- hexagonal perovskite Ba5Nb4O15, Cd dopant on a Nb site (CdNb) (3-fold site), 1 out of 4: TASK M_tot per cell 3.006 μ_B, maximum local spin moment 0.877 μ_B
- trigonal Ba3LaSn2O9 (#164), Al dopant on a Sn site (AlSn), 1 out of 4: vdW-DF2 DOS within ~0.4 eV of EF 0.743 states/eV per atom
- orthorhombic La2Al2Ge (#63), (100)-oriented surface, d_slab = 6.1 Å: HSE06 calculated band gap 0.00 eV
- orthorhombic V5Co (#65), (010)-oriented surface, d_slab = 18.3 Å: LDA work function 4.57 eV
- tetragonal Na2TlPS4 (#121), (100)-oriented surface, d_slab = 10.6 Å: r2SCAN+rVV10 E_vac − E_CBM 3.04 eV
- tetragonal Sc5RuAu4 (#123): r2SCAN DOS within ~0.4 eV of EF 0.625 states/eV per atom
- cubic La6In2N (#225), (111)-oriented surface, d_slab = 5.8 Å: PBEsol E_surf 0.79 J m-2
- orthorhombic BaCaHf2O6 (#44), neutral O vacancy (VO) (site 2 of 3), supercell size: 30 atoms: HSE06 calculated largest spacing between adjacent energy levels near the Fermi level 3.394 eV, calculated gap between the highest occupied and lowest unoccupied levels 1.585 eV
- Ag2SiTe3 (Cm), Hg substituting for Ag, 1 in 12: HSE06 calculated largest spacing between adjacent energy levels near the Fermi level 0.787 eV, calculated gap between the highest occupied and lowest unoccupied levels 0.000 eV
- η2-AlCu: LDA DOS within ~0.4 eV of EF 0.211 states/eV per atom
- In8P5As3 (P3m1): r2SCAN a-axis lattice constant 4.220 Å, c-axis length 27.74 Å
- tetragonal SrSc4Ni5 (#123), (110)-oriented surface, d_slab = 9.0 Å: HSE06 (remark: doubtful: it includes the strain energy of another functional's geometry) E_surf 1.06 J m-2